DFT results

Q: What does SevenNet-l3i5 (machine-learned potential) give for MnCo$_{2}$Al$_{3}$ in P4/mmm?
A: The ΔE$_{f}$ is -0.53 eV per atom.

Task: estimate the r2SCAN result for HfTiV$_{2}$Ge$_{2}$ in Cmcm.
Answer: ΔE$_{f}$ -0.65 eV per atom

Task: estimate the rev-vdW-DF2 result for W$_{2}$Se$_{3}$I$_{2}$Br$_{2}$ in P1.
Answer: ΔE$_{f}$ -0.19 eV per atom

Q: What does PBEsol give for BaCa$_{3}$Pt$_{6}$Cu$_{2}$ in R3m?
A: The ΔE$_{f}$ is -0.73 eV per atom.

Task: estimate the PBEsol result for InGa$_{3}$PNAs$_{2}$ in Pmm2.
Answer: ΔE$_{f}$ -0.15 eV per atom

Q: What does SOGGA11 give for CsTlRuF$_{6}$ in F$\bar{4}$3m (remark: doubtful: it includes the strain energy of another functional's geometry)?
A: The ΔE$_{f}$ is -1.85 eV per atom.

Q: What does PBEsol give for Ni$_{2}$Pd$_{2}$GeSi in P4/mmm?
A: The ΔE$_{f}$ is -0.42 eV per atom.

Q: What does rev-vdW-DF2 give for TaS$_{2}$ in P$\bar{6}$m2?
A: The ΔE$_{f}$ is -1.21 eV per atom.
In experiments on TaS2 (phase not stated), the formation enthalpy is -354 kJ/mol (298.15 K).

Task: estimate the HSE06 result for Zn2InSn2 in I4/mmm.
Answer: ΔE$_{f}$ 0.13 eV per atom

Q: What does r2SCAN give for Na$_{2}$TeCl$_{4}$Br$_{2}$ in I4/mmm?
A: The ΔE$_{f}$ is -1.15 eV per atom.

Task: estimate the SevenNet-l3i5 (machine-learned potential) result for MgCdRh8Zn4Ge2 in I4/mmm.
Answer: ΔE$_{f}$ -0.46 eV per atom

Task: estimate the r2SCAN result for BaAu$_{2}$ in P6/mmm.
Answer: ΔE$_{f}$ -0.83 eV per atom

Task: estimate the vdW-DF-cx result for NaCu7O4 in C2/m (remark: doubtful: it includes the strain energy of another functional's geometry).
Answer: ΔE$_{f}$ -0.50 eV per atom

Task: estimate the LDA result for AgPtCuAl$_{5}$ in P4mm (remark: doubtful: it includes the strain energy of another functional's geometry).
Answer: ΔE$_{f}$ -0.29 eV per atom

Q: What does PBEsol give for NiZrGeAs in P4/nmm?
A: The ΔE$_{f}$ is -0.78 eV per atom.

Task: estimate the MACE-MPA-0 (machine-learned potential) result for MgBeSnPbAs4 in C2 (C2 order).
Answer: ΔE$_{f}$ -0.15 eV per atom

Task: estimate the r2SCAN result for Nb$_{6}$C$_{5}$S in P$\bar{3}$1m.
Answer: ΔE$_{f}$ -0.57 eV per atom

Task: estimate the HSE06 result for MoPd$_{3}$Rh$_{5}$ in Imm2.
Answer: ΔE$_{f}$ -0.10 eV per atom

Task: estimate the optB88-vdW result for Hf$_{4}$FeCu$_{3}$ in P4/mmm (remark: doubtful: it includes the strain energy of another functional's geometry).
Answer: ΔE$_{f}$ -0.17 eV per atom

Task: estimate the r2SCAN result for RbHf$_{2}$Cl$_{6}$ in P$\bar{3}$1m.
Answer: ΔE$_{f}$ -1.80 eV per atom

Q: What does PBEsol give for TaW$_{3}$Se$_{5}$Te$_{3}$ in P3m1 (remark: doubtful: it includes the strain energy of another functional's geometry)?
A: The ΔE$_{f}$ is -0.18 eV per atom.

Task: estimate the HSE06 result for Ru4SiGe in Pmc21.
Answer: ΔE$_{f}$ -0.35 eV per atom

Q: What does r2SCAN+rVV10 give for CaLa$_{3}$Rh$_{2}$Si$_{2}$ in P1 (remark: doubtful: it includes the strain energy of another functional's geometry)?
A: The ΔE$_{f}$ is -0.76 eV per atom.

Q: What does r2SCAN+SOC give for CsPo in P6$_{3}$/mmc (remark: doubtful: it includes the strain energy of another functional's geometry)?
A: The ΔE$_{f}$ is -0.88 eV per atom.